Calculated properties

crystal, space group, theory, result
Sc₃TlO, No. 221, "the Boltzmann equation for a metal (on r2SCAN's electron-phonon coupling, with PBEsol's spin-orbit correction)", "mean free path of electrons at 300 K in r2SCAN, with any correction for spin-orbit coupling 4.5 nm; phonon-limited resistivity at 300 K in r2SCAN, with any correction for spin-orbit coupling 34.84 μΩ cm; resistivity at 300 K of a square wire 8 nm wide in r2SCAN, with any correction for spin-orbit coupling 47.5 μΩ cm; Drude lifetime of the electrons at 300 K in r2SCAN, with any correction for spin-orbit coupling 12.0 fs; ratio of the highest to the lowest resistivity by direction in r2SCAN, with any correction for spin-orbit coupling 1.00; phonon-limited resistivity at 300 K along the best direction in r2SCAN, with any correction for spin-orbit coupling 34.84 μΩ cm"
CaZn₇O₈, No. 156, r2SCAN, volume 12.4 Å³ per atom
Ni₅Pt₃, No. 123, PBEsol, mean spin polarisation of a current that phonons alone scatter 73 %; largest spin polarisation along any direction of a current that phonons alone scatter 74 %; size of the mean spin polarisation of a current that phonons alone scatter 73 %; phonon-limited resistivity at 300 K along the best direction 3.90 μΩ cm
ZnBeO₂, No. 33, DD-RSH-CAM with spin-orbit coupling, calculated excess of the least direct gap over the band gap by DD-RSH-CAM 0.00 eV
CaCu4As2, R-3m, r2SCAN, "spin polarisation of the current, negative for the minority spin 0.00 %; lowest plasma frequency of any direction 2.99 eV; highest plasma frequency of any direction 3.27 eV; resistivity times mean free path 30.1 10⁻¹⁶ Ω m²; resistivity times mean free path, along the best axis 28.4 10⁻¹⁶ Ω m²; resistivity times mean free path, along the worst axis 34.1 10⁻¹⁶ Ω m²"
ScMoB₄, No. 191, r2SCAN, volume 9.2 Å³ per atom
BaTiN₂, No. 129, r2SCAN, volume 16.0 Å³ per atom
K2PdAs2, Cmcm, HSE06, volume 28.7 Å³ per atom
La₂MnZrO₆, No. 14, r2SCAN+U, formation energy -3.48 eV per atom
pyrochlore Pt₂In₂O₇, -, r2SCAN, volume 11.3 Å³ per atom
La2W2O9, P-1, derived from first-order quasi-harmonic phonons in HSE06 (with r2SCAN's k-mesh correction), thermoelastic relaxation strength at 300 K by HSE06 4.61 parts per thousand
ZrTi₂Ge, No. 82, r2SCAN, volume 18.4 Å³ per atom